DFT results

Formula; Symmetry; Case; Theory; Remark; Result
C; No. 227; (Cᵢ–Mg_C) defect complex, charge -1, spin 1/2, about Cs symmetry, nucleus: C with 4 C at 1.49 to 1.56 Å, 2.25 Å from the atom with the most spin, mean of 2 alike; DD-PBE0 on HSE06 geometries; -; "isotropic ¹³C hyperfine coupling a 33.3 MHz; axial ¹³C hyperfine coupling b (A∥ = a + 2b) 3.69 MHz; net spin on the atom (in its Voronoi cell) 0.030 electrons"
4H-SiC; P63mc; B on C's site next to Be on Si's site, 4H polytype, charge 0, spin 1/2, on the hexagonal site of Si and the quasi-cubic site of C, about Cs symmetry, nucleus: C with 4 Si at 1.87 to 1.90 Å, 3.12 Å from the atom with the most spin, mean of 2 alike; r2SCAN on HSE06 geometries; "this charge is never the stable one; probably depends on the cell's size; in a test radical the isotropic part was over 25% off the all-electron value"; "isotropic ¹³C hyperfine coupling a 5.87 MHz; axial ¹³C hyperfine coupling b (A∥ = a + 2b) 4.23 MHz"